Simulation summary

* (100)-oriented PtPd5 surface (space group C2/m), 9.0 Å thick film: r²SCAN+SOC DOS within ~0.2 eV of EF 1.848 states/eV per atom
* (11-20)-oriented V2CGe MAX phase surface, 4.5 Å thick film: PBEsol DOS within ~0.2 eV of EF 0.894 states/eV per atom
* LaSb2 (space group P4/nmm), (100) surface, 4.5 Å film: HSE06 (remark: doubtful) DOS within ~0.2 eV of EF 0.326 states/eV per atom
* Ni2Si (dinickel silicide) (space group P4/nmm), (100) facet, 8.5 Å thick film: r2SCAN DOS within ~0.2 eV of EF 0.343 states/eV per atom
* TiMo4 (space group R-3m), (10-11) surface, 11.0 Å film: r2SCAN DOS within ~0.2 eV of EF 0.763 states/eV per atom
* Cr2GaN (space group R3m): HSE06 DOS within ~0.2 eV of EF 0.291 states/eV per atom, spin polarisation of the electronic states near the Fermi level 15.64 %
* Au7Ag6 (space group R-3m), (10-11) surface, 9.3 Å film: vdW-DF-C09 (remark: doubtful: the k-mesh, or the interpolation on it, may be too coarse) DOS within ~0.2 eV of EF 0.249 states/eV per atom
* (101)-oriented Zr5Mo surface (space group P4/mmm), 6.4 Å thick film: r²SCAN+SOC DOS within ~0.2 eV of EF 1.194 states/eV per atom
* MoSiC2 (space group R3m): r2SCAN DOS within ~0.2 eV of EF 0.357 states/eV per atom, ⟨vF⟩ 3.172 10⁵ m/s
* TiTaMn (space group I4mm): HSE06 DOS within ~0.2 eV of EF 0.643 states/eV per atom, ⟨vF⟩ 3.961 10⁵ m/s
* (11-20)-oriented UAuSn surface (space group P63/mmc), 10.0 Å thick film: r2SCAN DOS within ~0.2 eV of EF 0.781 states/eV per atom, spin polarisation of the electronic states near the Fermi level 51.08 %, largest local spin magnetic moment μ_spin 2.743 Bohr magnetons
* Au2Cu3Al2, slab cut parallel to the (001) plane, around 13 Å in thickness, indices relative to the ordered structure's axes, outermost Al exchanged for Si: r2SCAN DOS within ~0.2 eV of EF 0.396 states/eV per atom